First-principles data

rev-vdW-DF2 gives atomic Cl adsorbed on Ru/Si-terminated CsCl-type RuSi(110) precovered with 8.2 Cl per nm² (0.97 nm² cell) (remark: the surface itself rearranges; the layer rearranges into a higher form than its reference, and a lower one may exist; the layer has a lower arrangement that the search missed; the search may have missed a lower arrangement of the layer) a net Bader charge on the adsorbate of -0.59 e, a work function change on adsorption of -0.18 eV and a highest harmonic wavenumber of the adsorbate of 270 cm-1.